Calculations on thermal ALD of TiAl on Al-terminated γ-TiAl(110) from Ti(CH3)Cl3, then Al(CH3CH(CH2)CH3)3 (doses: 10 Pa for 2 s then 100 Pa for 10 s, with 5 s purges) with a mean-field microkinetic model on RPBE//rev-vdW-DF2 (worse than guessing on published processes) (remark: this model missed its lab check; growth from the precursor alone may be false; the model has no sink for the precursor's carbon, so any that stays limits growth; saturation is unsure, as dense layers rebuild the surface; self-limited growth, off the film's composition, with solid TiC favoured; the precursor alone deposits more if its residues can form a compound) yield a net GPC (Al, 400 °C) of 0.00 atoms/nm² and a net GPC (Ti, 400 °C) of 0.96 atoms/nm².